Calculated properties

Calculations on monoclinic MgCo4Te4O12Br2 (space group C2/c) with r²SCAN+U+rVV10 yield a computed band gap of 3.09 eV.
Calculations on tetragonal ZnMn3La2Ge4 (space group P-4m2) with r2SCAN yield a computed band gap of 0.00 eV.
With r²SCANh, we obtain for monoclinic TiCrNiS4 (space group Cm) a computed band gap of 0.94 eV.
Calculations on hexagonal Ga2Ir3Ca (space group P6/mmm) with r2SCAN yield a computed band gap of 0.00 eV.